First-principles data

When Sc2Mn2CSi2 (I4/mmm) is calculated with r2SCAN, the calculated bandgap is 0.00 eV.

When a neutral Se interstitial in In7GaSe4S4 (P1) (32-atom cell, from the pure elements) is calculated with LDA (remark: doubtful: it includes the strain energy of another functional's geometry), the ΔEf is 0.58 eV.

We ran HSE06 on a neutral Pt-on-Fe antisite (Pt_Fe) (next to 12 Fe and 2 Pt) in Fe8Pt intermetallic (I4/mmm) (27-atom simulation cell) and found that its DOS near EF (about ±0.4 eV) is 0.399 states/eV per atom, its near-EF spin polarization is -41.00 %, its net spin magnetic moment per cell is 70.51 μB and its maximum spin magnetic moment on a single atom is 3.275 μB.

We ran HSE06 on the calcium nickel oxide CaNi2O5 (Pmmn) (remark: doubtful: it includes the strain energy of another functional's geometry) and found that its ΔEf is -1.34 eV per atom.

We ran HISS on a (100)-oriented surface of calcium hafnium oxide Ca2HfO4 (Pbam) (film 14.2 angstroms in thickness) and found that its calculated bandgap is 4.19 eV.

We ran PBEsol on the (110) surface of Pt3Ag2 (I4/mmm) (5.9 Å film) and found that its DOS near EF (about ±0.2 eV) is 1.202 states/eV per atom.

When the niobium chromium boride NbCrB8 (C2/m) is calculated with AM05, the DOS near EF (about ±0.4 eV) is 0.223 states/eV per atom and the CrB4–NbB4 mixing energy (Immm endmembers as reference) is 53.30 meV/atom.

When a (100)-oriented surface of strontium aluminum telluride SrAl2Te4 (I422) (film 8.2 angstroms in thickness) is calculated with PBEsol, the electron affinity is 3.57 eV.